{"compound": "tetragonal CNbNi", "space_group": "P4/nmm", "method": "PBEsol", "total magnetic moment per atom [Bohr magnetons per atom]": 0.00}
{"compound": "α-B2O3", "space_group": "P3121", "method": "r2SCANh", "total magnetic moment per atom [Bohr magnetons per atom]": 0.00}
{"compound": "tetragonal As₂Ba₄Te", "space_group": "I-42d", "method": "r2SCAN+rVV10", "total magnetic moment per atom [Bohr magnetons per atom]": 0.00}
{"compound": "Th3SbAs3", "space_group": "P213", "method": "r2SCAN+rVV10", "total magnetic moment per atom [Bohr magnetons per atom]": 0.00}
{"compound": "trigonal AlAs₂Cu₃", "space_group": "P3m1", "method": "r2SCAN+rVV10", "total magnetic moment per atom [Bohr magnetons per atom]": 0.00}
{"compound": "Ga3WN5", "space_group": "Cmc21", "method": "r²SCAN", "total magnetic moment per atom [Bohr magnetons per atom]": 0.00}
{"compound": "monoclinic HfSbSe₆Ti", "space_group": "C2/m", "method": "r2SCAN+rVV10", "total magnetic moment per atom [Bohr magnetons per atom]": 0.00}
{"compound": "tetragonal AlCrGa₂Ru₄", "space_group": "I4mm", "method": "r²SCAN", "total magnetic moment per atom [Bohr magnetons per atom]": 0.15}
{"compound": "tetragonal Ag₂GeHgTe₄", "space_group": "I-4", "method": "r2SCAN+rVV10", "total magnetic moment per atom [Bohr magnetons per atom]": 0.00}
{"compound": "Cr2Zn", "space_group": "I4/mmm", "method": "r²SCAN", "total magnetic moment per atom [Bohr magnetons per atom]": 0.00}
{"compound": "orthorhombic Ga₂MnO₆Sr", "space_group": "Pnma", "method": "r2SCAN+U", "remark": "the magnetic order is undecided", "total magnetic moment per atom [Bohr magnetons per atom]": 0.30}
{"compound": "monoclinic Sb₃Si₂", "space_group": "P2₁/m", "method": "r2SCAN+rVV10", "total magnetic moment per atom [Bohr magnetons per atom]": 0.00}